DFT results

When amorphous InGaZnO$_4$ containing an H_i defect (charge state q = -1, hydroxyl with r(O–Ga) = 1.95, 2.07 Å, r(O–In) = 2.53 Å and r(H···O) = 1.98 Å to the next O) is calculated with DFT (r2SCAN) (remark: a learned potential made the glass; this method's wavenumbers just missed their lab check), the harmonic ν(O-H) is 3458 cm-1, the O–H bond distance is 0.981 Å and the QTAIM charge of H is 0.61 e.